DFT results

When a short-circuited NiAl/KNbO$_3$/NiAl (001) heterostructure with Ni-terminated NiAl and with KNbO$_3$ in the tetragonal P4mm phase (16 cation planes thick, ending in NbO2 below and KO above, CsCl-type NiAl strained to fit the film, abrupt single-domain model, polarized toward the top interface, reached by spontaneous reversal from the opposite polarity) is calculated with r²SCAN+rVV10 (remark: the same calculation in HSE06 missed its lab check; sensitive to the k-mesh; carriers spilled into the film in r2SCAN+rVV10, so barriers and fields reflect a pinned band edge, not the interface), the E$_C$ − E$_F$ at the interface that the polarisation points away from is 0.02 eV, the n-type SBH (polarization into the interface) is -0.14 eV, the p-type SBH (polarization away from the interface) is 1.96 eV and the E$_F$ − E$_V$ at the interface that the polarisation points towards is 2.12 eV. We ran PBEsol with a finer k-mesh on r²SCAN+rVV10 geometries on a shorted capacitor of polar (Pca21) Hf0.5Zr0.5O2 (111) between Ru(0001) electrodes (6 cation planes thick, ordered alloy, hcp Ru strained to fit the film, abrupt single-domain model, polarization counted from cubic fluorite, with In in place of all the outermost cations and 1/2 O removed for each outermost cation at its top interface, polarized away from the top interface) (remark: the same calculation in HSE06 missed its lab check) and found that its E$_C$ − E$_F$ at the interface that the polarisation points away from is 2.38 eV, its n-type SBH (polarization into the interface) is 1.72 eV, its p-type SBH (polarization away from the interface) is 1.59 eV and its E$_F$ − E$_V$ at the interface that the polarisation points towards is 2.25 eV. We ran TASK on r²SCAN+rVV10 geometries on a capacitor at V = 0 (film: wurtzite AlN (0001), both electrodes: TiN (111) with Ti termination) (8 cation planes thick, rock-salt TiN strained to fit the film, abrupt single-domain model, with 2/3 N added for each outermost cation at its top interface, polarized toward the top interface) (remark: the same calculation in HSE06 missed its lab check) and found that its E$_C$ − E$_F$ at the interface that the polarisation points away from is 2.73 eV, its n-type SBH (polarization into the interface) is 3.70 eV, its p-type SBH (polarization away from the interface) is 3.30 eV and its E$_F$ − E$_V$ at the interface that the polarisation points towards is 2.33 eV. We ran PBEsol with a finer k-mesh on r²SCAN+rVV10 geometries on the short-circuited Cu(111)/Pca2_1-Hf$_{0.5}$Zr$_{0.5}$O$_2$(001)/Cu(111) heterostructure (8 cation layers, ordered cation arrangement, fcc copper pseudomorphic to the film, single ferroelectric domain, abrupt junctions, P relative to centrosymmetric cubic fluorite) (remark: the same calculation in HSE06 missed its lab check) and found that its n-type SBH (polarization into the interface) is 2.42 eV and its E$_F$ − E$_V$ at the interface that the polarisation points towards is 1.63 eV. We ran TASK on r²SCAN+rVV10 geometries on the short-circuited Re(0001)/Pca2_1-ZrO$_2$(111)/Re(0001) heterostructure (6 cation monolayers, misfit taken up by straining the hcp Re, atomically abrupt interfaces, no domain walls, polarization referred to the cubic fluorite structure) (remark: the same calculation in HSE06 missed its lab check) and found that its E$_C$ − E$_F$ at the interface that the polarisation points away from is 1.69 eV, its n-type SBH (polarization into the interface) is 1.43 eV, its p-type SBH (polarization away from the interface) is 3.40 eV and its E$_F$ − E$_V$ at the interface that the polarisation points towards is 3.66 eV. When a wurtzite-phase Al$_{0.67}$Sc$_{0.33}$N(0001) layer between two molybdenum (110) contacts held at the same potential (8 cation planes thick, ordered alloy with zigzag chains of the rarer cation, bcc Mo strained to fit the film, single domain, with 1/3 F added for each outermost cation at its top interface, polarized away from the top interface) is calculated with LDA on r²SCAN+rVV10 geometries (remark: the same calculation in HSE06 missed its lab check; an interface reacted), the E$_C$ − E$_F$ at the interface that the polarisation points away from is 0.82 eV, the n-type SBH (polarization into the interface) is 1.07 eV, the p-type SBH (polarization away from the interface) is 1.90 eV and the E$_F$ − E$_V$ at the interface that the polarisation points towards is 1.64 eV. When a polar o-phase (Pca21) Hf$_{0.5}$Zr$_{0.5}$O$_2$ (111) layer between two grounded Pt (111) contacts (6 cation planes thick, ordered alloy, fcc Pt strained to fit the film, abrupt single-domain model, polarization counted from cubic fluorite, with Nb in place of all the outermost cations and 1/2 O added for each outermost cation at its top interface, polarized toward the top interface) is calculated with HSE06 band edges on the r²SCAN+rVV10 line-up (remark: this method missed its lab check; an electrode reconstructed; rough, as the potential in the film isn't linear; the film became distorted at an interface), the E$_C$ − E$_F$ at the interface that the polarisation points away from is 2.91 eV, the n-type SBH (polarization into the interface) is 2.38 eV, the p-type SBH (polarization away from the interface) is 2.89 eV and the E$_F$ − E$_V$ at the interface that the polarisation points towards is 3.41 eV. When a shorted metal-ferroelectric-metal structure of Pca2_1 ZrO$_2$(001) with Ti-terminated TiN(111) as top and bottom electrodes (8 cation planes thick, rock-salt TiN strained to fit the film, abrupt single-domain model, polarization counted from cubic fluorite, with 1/2 N added for each outermost cation at its top interface, polarized toward the top interface) is calculated with PBEsol on r²SCAN+rVV10 geometries (remark: the same calculation in HSE06 missed its lab check), the E$_C$ − E$_F$ at the interface that the polarisation points away from is 0.79 eV, the n-type SBH (polarization into the interface) is 0.42 eV, the p-type SBH (polarization away from the interface) is 3.07 eV and the E$_F$ − E$_V$ at the interface that the polarisation points towards is 3.43 eV.